Computed values

PBE0@PBE gives an ultrathin sheet of Bi$_2$Se$_2$Te (bilayer, parallel stacking, Se over Se) an electron affinity of 4.3 eV.
HSE06@PBE predicts that an ultrathin sheet of ordered InSe$_{0.5}$S$_{0.5}$ (remark: doubtful) has an electron affinity of 4.3 eV.
PBE+D3(BJ) gives an ultrathin sheet of BiInSeTe$_2$ (two monolayers stacked with a 180° twist, tellurium above indium) (remark: doubtful) an electron affinity of 5.2 eV.
rev-vdW-DF2 gives an ultrathin sheet of Ge$_2$S$_5$Sb$_2$ (parallel-stacked bilayer, S on top of Sb) an electron affinity of 5.1 eV.
DFT (LDA) gives an ultrathin sheet of SSeW (bilayer, 180° twist, S above a hollow site) (remark: doubtful) an electron affinity of 3.6 eV.
rev-vdW-DF2 gives an ultrathin sheet of Se$_2$W (bilayer, 180° twist, Se above a hollow site) an electron affinity of 3.9 eV.
PBE+SOC gives an ultrathin sheet of GeSe (double layer, interlayer rotation 180°, Ge–Ge eclipsed across the interface) (remark: doubtful) an electron affinity of 4.4 eV.
PBE+D3(BJ) gives an ultrathin sheet of PtSSe (two monolayers stacked with a 180° twist, sulfur above platinum) (remark: doubtful) an electron affinity of 4.1 eV.
PBE+D3(BJ) gives an ultrathin sheet of HfSSe (double layer, interlayer rotation 180°, S–S eclipsed across the interface) an electron affinity of 5.0 eV.
PBE+D3(BJ) gives a sheet of PtS2 (two layers, turned 180°, S over S) an electron affinity of 4.6 eV.
PBE+D3(BJ) gives an ultrathin sheet of Bi$_2$Te$_3$ an electron affinity of 4.3 eV.
DFT-HSE06 predicts that an ultrathin sheet of S$_2$Sn has an electron affinity of 4.9 eV.
DFT-HSE06 predicts that an ultrathin sheet of S$_2$Zr (bilayer, parallel stacking, S above subsurface S) has an electron affinity of 5.2 eV.
PBE0@PBE gives an ultrathin sheet of SSeSn (double layer, interlayer rotation 180°, Se–Se eclipsed across the interface) (remark: doubtful) an electron affinity of 5.1 eV.
PBE+D3(BJ) predicts that an ultrathin sheet of GaS (bilayer, parallel stacking, S over S) has an electron affinity of 3.9 eV.
DFT (LDA) predicts that a sheet of InGaSSe (two layers, parallel, Se over S) (remark: doubtful) has an electron affinity of 4.9 eV.